Computed values

Pt₂Rh₂Y₅ (space group Cmce, No. 64); DFT-r2SCAN; nearest-neighbour spacing d(Rh–Rh): 2.70 Å; minimum Y–Pt interatomic distance: 2.90 Å; minimum Y–Rh interatomic distance: 2.91 Å
Ac₂CeCs₃Te₆ (space group C2/m, No. 12); r2SCAN+rVV10; magnitude of the Ce spin magnetic moment with spin-orbit coupling: 1.04 Bohr magnetons; total spin magnetic moment with spin-orbit coupling: 0.99 μB per formula unit
Bi₄Ti₃Y (space group Fmmm, No. 69); DFT-r2SCAN; spectral reflectance R(λ) at 450 nm: 48 %; spectral reflectance R(λ) at 550 nm: 52 %; spectral reflectance R(λ) at 633 nm: 55 %; spectral reflectance R(λ) at 650 nm: 55 %
Ni3In2Sn (space group P6/mmm); DFT-r2SCAN; plasma frequency ωp: 5.02 eV; vF,rms: 5.12 ×10⁵ m/s; λ × ρ0: 11.8 ×10⁻¹⁶ Ω m²; ωp,min: 3.63 eV; maximum plasma energy ħω_p: 7.02 eV; product of resistivity and electron mean free path along the most favourable axis: 7.11 ×10⁻¹⁶ Ω m²